Simulation summary

crystal	symmetry	system	theory	remark	result
TiNbGe4 (010)	#38	7.4 Å film	DFT-r2SCAN	doubtful: it includes the strain energy of another functional's geometry	surface energy per unit area 1.42 J/m2
ordered CoGe0.25Si0.75	#146	Ru(Co) (next to 6 Co, 1 Ge and 6 Si), 1 in 16	MACE-MPA-0 (machine-learned potential)	-	substitution energy 0.08 eV
TiGeSi	#22	As(Si), 1 in 12	DFT-PBEsol	-	electronic density of states near the Fermi level (within about 0.4 eV) 0.345 states/eV per atom
Cd2HgZn2S5	R3m	-	PET-MAD-S 1.6 (machine-learned potential)	-	lowest optical phonon frequency at Γ (imaginary shown as negative) 20.98 cm-1
PtNi2 (100)	#71	5.3 Å film	vdW-DF-C09	-	calculated band gap 0.00 eV
Li2PdPt2SN8	#12	-	DFT-PBE	-	average volume per atom 11.0 Å³ per atom
wolframite-type ScTaO4	P2/c	(001) surface, 7.6 Å film	DFT-PBEsol	-	EA 3.33 eV
KLaTi2O6	#38	F(O) (site 2 of 3), 8.33% F	DFT-PBE	doubtful: the moment doesn't fit the electron count, so bands are partly filled on this k-mesh	total magnetization of the cell 0.750 Bohr magnetons; maximum atom-resolved spin moment 0.206 Bohr magnetons
ordered Ta0.5Nb0.5C	#187	-	DFT-PBEsol	without LO-TO splitting	ω_max(Γ) 697 cm-1
Zr4CdAlC2	P-6m2	Sn substituting for Al, under -0.75% of biaxial strain in the (0001) plane, 1 in 4	vdW-DF-cx	-	electronic density of states near the Fermi level (within about 0.4 eV) 0.516 states/eV per atom
NaZnAs	P4/nmm	neutral As vacancy, 24-atom cell, from the pure elements	revPBE+D3(BJ)	doubtful: it includes the strain energy of another functional's geometry	defect formation energy 2.70 eV
AgBiS2 (silver bismuth disulfide)	#166	-	revPBE	-	calculated smallest valence-to-conduction band gap at the same k-point 1.275 eV
Zr2TiSe6	-	two-dimensional structure	DFT-HSE06	-	calculated band gap 0.86 eV
ordered In0.8Ga0.2P (100)	#44	8.2 Å film	PBEsol+D3(BJ)	doubtful: it includes the strain energy of another functional's geometry	surface energy per unit area 0.96 J/m2
ScIn3N4	Pm-3m	-	WC	doubtful: it includes the strain energy of another functional's geometry	mixing energy relative to InN and ScN in the Fm-3m structure 57.77 meV/atom
ReFeAs	#189	Ge(As) (3-fold site), 1 in 9	MACE-MPA-0 (machine-learned potential)	-	substitution energy -0.29 eV
ordered NbS0.5Te0.5Se	-	two-dimensional structure	PET-OMAD-S (machine-learned potential)	-	mixing enthalpy ΔH_mix with respect to Nb2SSe3 and Nb2STe3 in the same 2D structure -4.998 meV/atom
ordered Mg0.5Cd0.5S0.5Se0.5 (11-20)	#156	8.4 Å film	SCAN	-	EA 3.82 eV
ordered Sn0.5Ge0.5 (100)	#51	4.3 Å film, hydrogen-capped	DFT-PBEsol	-	EA 3.44 eV
Sb3GaSe4Te2	-	sheet	r²SCAN+D3(BJ)	doubtful	EA 4.55 eV
Zr2Au	#139	Pt(Au), 1 in 9	DFT-PBE	-	substitution energy -0.82 eV
Ag6NbVO8	#5	-	PW91	-	average volume per atom 15.6 Å³ per atom
TiCoSi (100)	#62	12.2 Å film	DFT-PBE	-	surface energy per unit area 2.65 J/m2
Na8Tl2ClF7Br2	Pm	-	PET-MAD-S 1.6 (machine-learned potential)	-	Debye temperature from elastic constants 239.5 K